Computed values

Calculations on a cobalt dopant on an indium site (Co_In) in bixbyite In₂O₃ (No. 206) (charge -1, spin 3/2, on the In site with 6 O at a mean 2.19 Å, about C2 symmetry, nucleus: In with 6 O at 2.11 to 2.25 Å, 3.83 Å from the atom with the most spin, mean of 2 alike) with PBEsol on HSE06 geometries yield a ¹¹⁵In nuclear quadrupole coupling constant of 124 MHz and a net spin within the atom's Voronoi cell of 0.003 electrons.